Simulation summary

At the r2SCAN meta-GGA level, Ru-substituting Ni at the [001] symmetric tilt Σ5 (310) grain boundary in CsCl-type RuAl (substituting for Ru 1.7 Å from the boundary plane, one solute atom per 0.84 nm²) (remark: not checked against measurements) shows an impurity segregation energy with respect to a substitutional lattice site in bulk RuAl (negative if bound) of 0.38 eV.